| Formula | Symmetry | Method | Theoretical band gap [eV] |
|---|---|---|---|
| HgGe6SiSb2 | I-4m2 | r²SCAN | 0.00 |
| K₂SnSbCl | P3m1 | HSE | 1.66 |